When the formation of [GaCl2(H2O)4]⁺ from [GaCl(H2O)5]²⁺ and Cl⁻ in water with loss of H2O is calculated with LC-ωPBE-D3(BJ)/SMD//B3LYP-D4 with no outer waters (remark: the same calculation in ωB97M-V/SMD missed its lab check; the method's mean absolute error on like measurements is 8.8 log units), the log K for binding at 25 °C is 11.9.
When the 18 In atoms in amorphous In-Ga-Zn oxide (In:Ga:Zn = 1:1:2) (defect-free, quenched sample 4) is calculated with r²SCAN with semicore states (remark: such values missed their lab check, which had only other elements; a learned potential made the glass), the avg. ¹¹⁵In QCC magnitude (C_Q, all sites) is 218 MHz, the mean absolute ¹¹⁵In C_Q of the 7 InO5 sites is 265 MHz and the mean absolute ¹¹⁵In C_Q of the 9 InO6 sites is 186 MHz.
When butanoic acid adsorbed on amorphous HfO2 with 6.7 OH/nm² (1.19 nm² cell, gas at 10 Pa) is calculated with transition-state theory on optB88-vdW//r²SCAN+rVV10 (remark: not checked against measurements; one patch of a glass that a learned potential made), the log10 θ_mol,eq (fractional, non-reactive) at 250 °C is -0.2.
We ran r²SCAN on r²SCAN+rVV10 geometries on one Ne atom in ZrO2 in the amorphous state (remark: not checked against measurements; a learned potential made the glass) and found that its incorporation energy at the lowest-energy site (relative to the isolated gas species, negative if bound, median of 5 supercells) is 0.44 eV.
We ran scalar-relativistic MP2 on a neutral Br atom interacting with a neutral Pb atom in vacuum (lowest electronic state found, head-on collision, by centre-of-mass energy) (remark: not checked against measurements; lacks spin-orbit coupling, which matters here) and found that its minimum internuclear distance at a collision energy of 1 eV is 1.985 Å, its minimum internuclear distance at a collision energy of 3 eV is 1.905 Å, its minimum internuclear distance at a collision energy of 10 eV is 1.734 Å, its minimum internuclear distance at a collision energy of 30 eV is 1.505 Å and its minimum internuclear distance at a collision energy of 100 eV is 1.216 Å.
We ran vdW-DF2 on SiHCl3(ads) on clean Ru(0001) (coverage 0.99 per nm², intact) (remark: the same calculation in r2SCAN+rVV10 missed its lab check; at best metastable, as a reacted form is lower in r2SCAN+rVV10) and found that its adsorption energy (negative if bound) is -0.39 eV.
We ran r2SCAN on the γ-line for a rigid shift of 1/3[11-20] on the (0001) plane of TiB2 [P6/mmm, No. 191] (between atomic planes 1.61 Å apart) (remark: not checked against measurements) and found that its unstable stacking energy, atoms relaxed only perpendicular to the fault plane is 3774 mJ/m², its fraction of the full slip at which the generalized stacking fault energy peaks, relaxed only along the normal is 0.5 and its peak restoring shear stress from the GSFE curve, normal-only relaxation is 44.35 GPa.
We ran r²SCAN+rVV10 on the etch step (*CH2)(*O)2SiF + HF(g) → (*O)2SiF2 + *CH3 (HF breaking the Si-C back bond; CH2 in place of one of the site's O neighbours) on α-cristobalite SiO2(101) with a single-silanol density of 4.9 × 10^14 cm⁻² (1.63 nm² cell) (remark: not checked against measurements) and found that its E_ads of the reactant prior to reaction (more negative = stronger binding) is -0.72 eV and its energy of the product relative to the separated reactants is -0.63 eV.
When the reaction SiH3CH3(g) → SiH2CH3* + H* (dissociative adsorption; SiH2CH3 goes to the C atom and H to the Si atom) at an atom of a step's edge and a top atom bonded to it (bare Si and bare C) on otherwise H-passivated 4H-SiC(000-1) surface with bilayer-high steps (2.62 nm² cell) is calculated with RPBE//r²SCAN+rVV10 (remark: r2SCAN+rVV10 missed its lab check on barriers), the activation barrier from the adsorbed state is 0.18 eV, the ΔETS with reactants at infinite separation as reference is 0.38 eV, the reverse barrier is 2.63 eV and the overall kinetic barrier (largest cumulative energy climb between any state and a later one) is 0.38 eV.
When an adlayer of SiH3 on Si-terminated ZrSi2(021) (axes c < a < b) (0.92 nm² cell) is calculated with rev-vdW-DF2, the electron work function at a surface coverage of 4.4 nm⁻² is 4.23 eV, the mean Bader charge per adsorbate at 4.4 per nm² is -0.19 e, the electron work function at a surface coverage of 5.5 nm⁻² is 4.16 eV, the mean Bader charge per adsorbate at 5.5 per nm² is -0.21 e, the electron work function at a surface coverage of 6.6 nm⁻² is 4.03 eV and the mean Bader charge per adsorbate at 6.6 per nm² is -0.24 e.
When CH3C(N)NC(CH2)CH2(ads) → CH2C(CH2)N(ads) + CH3CN(ads) on Cu(111) is calculated with rev-vdW-DF2 (remark: this method missed its lab check), the forward barrier Ea,fwd, referenced to the adsorbed reactant is 1.28 eV.
We ran rev-vdW-DF2 on MoO_ads → Mo_ads + O_ads on the (110) surface of molybdenum and found that its transition-state Mo–O bond length for the bond being broken is 3.46 Å, its abs(ν_imag) at the TS, rigid slab is 36 cm⁻¹, its net adsorbate charge at the transition state from Bader analysis is -1.12 e and its ΔZPE‡ (forward) is 0.00 eV.
We ran r²SCAN on r²SCAN+rVV10 geometries on a surface N atom (bonded to 2 H and N; accepting an H bond from N, donating an H bond to F; 1.1 Å above the adsorbate-free surface's top heavy atom) beside reacted F2 (split into HF (with H from the slab, with no bond to the surface) and F (on Al)) on AlN(0001) with 0.75 ML NH2 and 0.25 ML NH3 together capping every top Al atom (coverage 1.00 per nm²) (remark: the slab has an unscreened polarization field; other products may be lower) and found that its atoms-in-molecules (AIM) charge on N in the ground state is -0.80 e and its Bader atomic charge q(N) in the core-hole final state, hole charge counted is -0.94 e.
When a free-standing 0.66 nm thick (111) film of Rh [Fm-3m] (3 atomic layers) is calculated with PBEsol + non-self-consistent spin-orbit coupling on rescaled r²SCAN geometries, the density of states at the Fermi level is 1.54 states/(eV atom).
We ran scalar-relativistic MP2 on a neutral Cu atom interacting with a neutral La atom in vacuum (lowest electronic state found, head-on collision, by centre-of-mass energy) (remark: not checked against measurements) and found that its minimum internuclear distance at a collision energy of 100 eV is 1.089 Å, its minimum internuclear distance at a collision energy of 300 eV is 0.870 Å, its minimum internuclear distance at a collision energy of 1000 eV is 0.643 Å and its minimum internuclear distance at a collision energy of 3000 eV is 0.4593 Å.
We ran HSE06 on r²SCAN geometries on gallium-doped germanium (Fd-3m) with a substitutional dopant concentration of 8.1×10²⁰ cm⁻³ (1.85 at.%) (periodic array of neutral dopants, at the undoped r2SCAN lattice, no spin-orbit coupling, conduction band edge taken at L) (remark: not checked against measurements; the band edge that is followed isn't the host's outermost in this method) and found that its theoretical host bandgap before doping is 0.752 eV.